Computed values

Ga<sub>4</sub>PAs<sub>3</sub> [I-42m], under biaxial strain of -1.5% in the (001) plane by TASK → mean electron effective mass 0.09 m_e; vs expt.: GaP0.25As0.75 (alloy, F-43m): electron mass = 0.15 m_e (5.7e+18 carriers per cm³, 300 K, n-type, reflectivity and Faraday rotation)
PbHfO3 [Amm2] by GLLB-SC → mean electron effective mass 0.38 m_e
BaAg<sub>2</sub>O<sub>2</sub> [I4<sub>1</sub>/amd], under biaxial strain of +1% in the (110) plane by PBEsol (remark: doubtful: the differences between the cells may be largely numerical noise or rounding) → mean electron effective mass 0.96 m_e
Rb<sub>5</sub>PI<sub>2</sub> [P4/mmm] by PBE → mean electron effective mass 0.29 m_e
Cu<sub>3</sub>In<sub>2</sub>AlO<sub>6</sub> [C2/m], uniaxial [001] strain of +1.5% by PBEsol+D3 → mean electron effective mass 0.48 m_e
CsKTe [F-43m] by r2SCAN+D4 → mean electron effective mass 0.33 m_e
Ga<sub>4</sub>Al<sub>2</sub>P<sub>5</sub>As [Pmm2] by PBEsol → mean electron effective mass 0.36 m_e
K<sub>4</sub>Cl<sub>3</sub>Br [R-3m], under biaxial strain of +2% in the (0001) plane by PBEsol → mean electron effective mass 0.42 m_e